| crystal | symmetry | functional | remark | mixing energy relative to Y3C and Sc3C in the Immm structure [meV atom⁻¹] |
|---|---|---|---|---|
| Sc3Y3C2 | C2 | r²SCAN-L | doubtful: it includes the strain energy of another functional's geometry | 32.26 |